Calculated properties

| crystal | symmetry | system | functional | remark | result |
|---|---|---|---|---|---|
| hexagonal CaAlAsO | P6_3mc | - | sX-LDA | - | calculated energy gap 2.5 eV |
| VP4 | C2/m | (001) surface, 4.9 Å film | PBEsol | - | electron work function 5.3 eV |
| monoclinic LiYI4 | P2/m | two-dimensional crystal, N = 2 layers | HSE06+D3 | - | calculated energy gap 3.2 eV |
| monoclinic Cs2SiH2F4(010) surface | C2/m | d_slab = 11.8 Å | optB88-vdW | - | surface formation energy 0.6 J/m^2 |
| monoclinic NiCu2Sn4(001) surface | C2/m | d_slab = 10.3 Å | r2SCAN | - | mean nearest-neighbour distance 2.600 angstrom; film thickness (nucleus to nucleus) 8.432 angstrom; closest atom–atom distance 2.537 angstrom |
| hexagonal Zr3GeN2 | P6_3/mmc | neutral nitrogen antisite on the germanium site, vs. pure elements, 36 atoms/cell | r2SCAN | - | E_form 1.0 eV |
| MgCN2 | P63/mmc | (11-20) surface, 6.5 Å film | HSEsol | - | calculated lowest direct bandgap 4.687 eV |
| tetragonal YPdAs2(101) surface | P4/nmm | d_slab = 11.1 Å | MACE-MPA-0 (machine-learned potential) | doubtful: the cells may differ in a second way, such as a distortion that only some of them made, so their differences needn't come from the stated change | surface formation energy 0.8 J/m^2 |
| orthorhombic BaRu2Ge2 | Fddd | neutral ruthenium interstitial, vs. pure elements, 30 atoms/cell | vdW-DF3-opt2 | doubtful: it includes the strain energy of another functional's geometry | E_form 2.6 eV |
| tetragonal Mg2Pt9Ni | P4/mmm | - | r2SCAN | - | lattice parameter a 3.896 angstrom; unit-cell parameter c 11.71 angstrom |
| monoclinic TaMo10(110) surface | C2/m | d_slab = 4.1 Å | r2SCAN | - | density of states within about 0.2 eV of the Fermi energy 0.880 states/eV per atom |
| tetragonal Nb5Cu(110) surface | P4/mmm | d_slab = 9.3 Å | HSE06 | - | density of states within about 0.2 eV of the Fermi energy 0.701 states/eV per atom |